Simulation summary

| Compound | Space group | Case | Theory | Remark | Result |
|---|---|---|---|---|---|
| In₃Al₂P₂Sb₃ | No. 160 | +3% uniaxial strain along [1-100] | r²SCAN | - | mean transverse strain -0.779 % |
| AuCu2Sn | P3m1 | - | GGA-PBEsol | - | density of states within about 0.2 eV of the Fermi level 0.350 states/eV per atom; mean Fermi velocity 9.212 10⁵ m/s; elastic constant C11 115.4 GPa; elastic constant C12 105.2 GPa; elastic constant C13 100.2 GPa; elastic constant C33 143.9 GPa |
| Cd₃Mg₃S₄Se₂ | No. 156 | - | r²SCAN | - | hole mass (harmonic mean over directions) 0.632 m_e |
| W2CoIr3 | R-3m | - | r²SCAN | not the ground state | magnetic moment 0.38 μB per atom |
| Pd₅Ga | No. 189 | - | rSCAN | doubtful: it includes the strain energy of another functional's geometry | formation energy -0.33 eV per atom |
| AlInGa₂S₄Se₂ | No. 1 | - | HSE | - | highest zone-centre vibration of the computed cell 432.5 cm⁻¹; energy of mixing from InGaS2Se and AlGaS2Se in the Cm structure -2.297 meV/atom |
| Na2SnO3 | C2/c | - | r2SCAN+D3(BJ) | - | lowest optical phonon at the zone centre (negative if imaginary) 114.9 cm⁻¹; mean electronic relative permittivity 2.898; long-wavelength refractive index (mean over directions) 1.702 |
| K₂SCl₄ | No. 139 | - | vdW-DF2 | - | calculated smallest direct gap 1.897 eV |